First-principles data

Compound & Case & Method & Remark & Result \\
\hline
4H-SiC & (Ti$_{Si}$–S$_{C}$) defect complex, 4H polytype, charge +1, Cs but nearly C3v symmetry, atom: the defect's S, with 3 Si and 1 Ti as neighbours & HSE06 at r²SCAN's lattice & - & Einstein frequency along the stiffest axis (all other atoms fixed) 409 cm^-1 \\
adsorbate-free Al(111) & surface Al atom (bonded to 6 Al, and to Cl of the adsorbate; 0.4 Å above the adsorbate-free surface's top heavy atom) beside reacted Si2Cl6 (split into Cl5Si2 (on Al) and Cl (on Al)), adsorption density 0.91 nm⁻² & r²SCAN+rVV10 & other products may be lower & shortest Al-Al bond distance 2.83 Å; longest Al–Al bond length 2.87 Å; Al–Cl bond length to the adsorbate 2.21 Å \\
amorphous ternary oxide containing indium and gallium in a mole ratio of 1 to 2 & O atom (bonded to 1 In and 2 Ga; 3.45 Å from the defect) at interstitial H (charge -1; as H on metal; nearest metals Ga at 1.7 Å, In at 1.9 Å, Ga at 3.0 Å, Ga at 3.3 Å and In at 3.3 Å) & r2SCAN meta-GGA & such values missed their lab check; a learned potential made the glass; usually not the lowest form at this charge & ¹⁷O quadrupole coupling constant (C_Q) 4.01 MHz; quadrupolar asymmetry parameter η$_{Q}$ 0.42 \\
bare Rh(111) & ordered monolayer of the phosphonic acid C11H25O4P (R-PO(OH)2 → RPO3H* + ½ H2, R = 11-hydroxyundecyl) & r²SCAN+rVV10 on rev-vdW-DF2 geometries & not checked against measurements; a small difference, which magnifies errors & incremental reaction energy per added molecule (3.22 → 4.02 nm⁻², negative if exothermic) -3.1 eV; incremental reaction energy per added molecule (4.02 → 4.60 nm⁻², negative if exothermic) -2.4 eV \\